According to DFT (r2SCAN), monoclinic Ni3Si4 in C2/m (+1.2% biaxial strain parallel to (010)) has a theoretical energy band gap of 0.00 eV.